DFT results

TASK predicts that a film, in (110) orientation, of InGaBi2 (~13 Å thick, indexed on the ordered crystal's axes) has a vacuum work function of 3.81 eV.
PBEsol gives the (110) face of orthorhombic Pd5Sn in Cmme, orthorhombic (4.5 Å slab) a vacuum work function of 5.12 eV.
HSE06 predicts that a film, in (010) orientation, of Ti2Al (thickness: approx. 9 Å) has a vacuum work function of 4.47 eV.
BLYP predicts that a film, in (100) orientation, of BaPdSn3 (approximately 10 Å thick, with Pt on the outermost Pd sites) has a vacuum work function of 3.10 eV.
HSE06 gives the (010) surface of Ta3NbV in C2/m (6.8 Å film) a vacuum work function of 4.83 eV.
optB86b-vdW gives the (11-20) surface of PtBi2Se in R-3m (7.9 Å film) a vacuum work function of 4.46 eV.
r2SCAN predicts that the (0001) surface of Sc4RhNi2 in R-3m (14.4 Å film) has a vacuum work function of 2.64 eV.
r2SCAN+rVV10 predicts that the (100) face of monoclinic Ca5Ag in C2/m, monoclinic (12.1 Å slab) has a vacuum work function of 2.99 eV.
r2SCAN+SOC predicts that the (10-10) face of hexagonal Ti5In in P-62m, hexagonal (8.7 Å slab) has a vacuum work function of 3.10 eV.
HSE06 gives the (10-11) surface of Cr8Ru5 in R-3m (7.9 Å film) a vacuum work function of 4.49 eV.
HSE06 predicts that the (001) surface of SrCa3Rh in P-1 (21.1 Å film) has a vacuum work function of 2.60 eV.
SOGGA predicts that the (010) face of orthorhombic Ti6WIr5 in Cmmm, orthorhombic (12.9 Å slab) has a vacuum work function of 4.49 eV.
PBEsol predicts that the (110) face of tetragonal Hf3TaFe4 in P4/mmm, tetragonal (6.5 Å slab) has a vacuum work function of 4.41 eV.
r2SCAN gives the (11-20) face of trigonal Ni2Au3CuSn6 in P-31m, trigonal (7.2 Å slab) a vacuum work function of 4.24 eV.
r2SCAN+SOC predicts that the (110) face of monoclinic Ti3MoN2 in C2/m, monoclinic (11.3 Å slab) has a vacuum work function of 3.34 eV.
MS-B86bl gives the (10-10) face of trigonal Cu2Al in P-3m1, trigonal (10.7 Å slab) a vacuum work function of 4.38 eV.
rMS-RPBEl predicts that the (110) face of cubic TaFeRhZn in F-43m, cubic (10.6 Å slab) has a vacuum work function of 4.61 eV.
PBEsol predicts that the (11-20) face of rhombohedral RbCrSe2 in R3m, rhombohedral (3.8 Å slab) has a vacuum work function of 3.34 eV.
BLYP gives the (100) surface of SnZn2Sb2 in I4cm (8.3 Å film) a vacuum work function of 4.41 eV.
HSE06 predicts that As-site Sb (site 1 of 2) in a sheet of As3Se4 (site fraction 1/12) has a vacuum work function of 4.44 eV.
WC gives the (10-10) surface of SrAu6Ge in R-3m (9.9 Å film) a vacuum work function of 4.12 eV.
HSE06 gives the (001) face of tetragonal TiPd4 in I4/m, tetragonal (7.7 Å slab) a vacuum work function of 4.59 eV.
MS-B86bl gives a film, in (100) orientation, of YbCuSb2 (approximately 13 Å thick, with Y on the outermost Yb sites) a vacuum work function of 3.85 eV.
optB86b-vdW gives the (010) face of orthorhombic RuNiCu in Imm2, orthorhombic (9.0 Å slab) a vacuum work function of 5.22 eV.
PBEsol predicts that the (100) surface of Sc2Cu2In in P4/mbm (7.1 Å film) has a vacuum work function of 3.59 eV.
PBEsol gives the (101) surface of Nb2Cu in I4/mcm (3.8 Å film) a vacuum work function of 4.27 eV.
HSE06 predicts that the (100) face of tetragonal Nb5W2 in I4/mmm, tetragonal (4.8 Å slab) has a vacuum work function of 3.55 eV.
r2SCAN predicts that the (100) face of tetragonal AuCu2Zn in I-4m2, tetragonal (7.5 Å slab) has a vacuum work function of 4.56 eV.
PBEsol gives the (11-20) surface of Ti2AgCu3 in P3m1 (4.0 Å film) a vacuum work function of 3.97 eV.
r2SCAN+D3(BJ)-ATM gives the (001) face of tetragonal NbGa in I41/amd, tetragonal (14.8 Å slab) a vacuum work function of 4.02 eV.
LDA gives the (110) face of tetragonal Sc3Pd2Zn in P4/mmm, tetragonal (9.3 Å slab) a vacuum work function of 3.22 eV.
HSE06 predicts that the (100) face of tetragonal MnNi2Zn in I4/mmm, tetragonal (5.6 Å slab) (remark: doubtful) has a vacuum work function of 4.31 eV.